crystal	case	theory	remark	NQCC C_Q for ¹⁷O [MHz]	quadrupolar asymmetry parameter η<sub>Q</sub>
amorphous InGaZnO4 of low density (5.24 g/cm³)	O atom (bonded to 2 Ga and 1 Zn at 1.83 to 2.04 Å), defect-free, quenched sample 6	DFT (r2SCAN)	such values missed their lab check; a learned potential made the glass	5.17	0.69